Computed values

compound; theory; W_sep [J/m²]; shortest interatomic distance across the interface [Å]; contact potential difference V_CPD [eV]
Na (110) (Im3̄m) deposited on Ni₃Se₂ (011̄2) (R32), fit 3; r2SCAN+rVV10; 1.35; 2.88; -1.93